DFT results

interface between Pb (111) and NiSi2 (111) (fluorite type) by r²SCAN+rVV10 -> interfacial work of separation 1.14 J m⁻², adhesion work (no more than twice the surface energy of the metal) 0.93 J m⁻², contact angle 0 degrees, metal–substrate distance 2.58 angstrom
interface between Cu (111) and TiSi2 (001) (C49 structure) by r²SCAN+rVV10 -> metal–substrate distance 1.95 angstrom